First-principles data

r2SCAN on HSE06 geometries gives a Ga-on-N antisite in GaN (charge +1, spin 3/2, about C3v symmetry, nucleus: Ga with 4 N at 1.96 to 1.97 Å, 3.27 Å from the atom with the most spin) (remark: the isotropic part lacks core polarization; in a test radical the isotropic part was over 25% off the all-electron value) a ⁶⁹Ga isotropic hyperfine coupling of -10.3 MHz and a Ga-69 dipolar hyperfine constant A$_{dip}$ (A∥ = A$_{iso}$ + 2A_dip) of 0.13 MHz.